First-principles data

[HSE06 on r2SCAN geometries] InGaZnO4 in a low-density amorphous state at 5.24 g/cm³, O atom (bonded to 1 In, 1 Ga and 1 Zn; 3.18 Å from the defect) at an O vacancy holding one H (charge +1; as H on metal; the missing O was bonded to 2 In and 1 Ga; nearest metals Ga at 1.8 Å, In at 2.3 Å, In at 2.4 Å, Ga at 3.3 Å and In at 3.4 Å) (remark: such values missed their lab check; a learned potential made the glass): ¹⁷O C_Q = 5.27 MHz